Simulation summary

Crystal  Space group  Method  Remark  Formation energy [eV per atom]
monoclinic InSb3STeSe4  Cm  rVV10  -  -0.30
BaZn2O3  Immm  r2SCAN+D3(BJ)  doubtful: it includes the strain energy of another functional's geometry  -2.10
cubic YPt5  F-43m  MACE-MPA-0 (machine-learned potential)  -  -0.62
Cs4RbCuO2S  P4/mmm  r2SCAN+D4  doubtful: it includes the strain energy of another functional's geometry  -1.17
tetragonal BeCuAgGeTe4  I-4  HSE  -  -0.21
hexagonal CdZnSSe  P63mc  r²SCAN  -  -0.84
cubic Rb2CaZnF6  Fm-3m  BEEF-vdW  -  -3.15
orthorhombic Ni9FeSn2  Immm  rVV10  doubtful: it includes the strain energy of another functional's geometry  -0.05
monoclinic Cu2HgSnSe3Te  Cm  r2SCAN+SOC  -  -0.29
Sr2In2O5  C2/m  r²SCAN  -  -2.32
orthorhombic Mo2Sn3Sb  Fmm2  rSCAN  doubtful: it includes the strain energy of another functional's geometry  0.03
trigonal W2Mo2SSe7  P3m1  rVV10  -  -0.57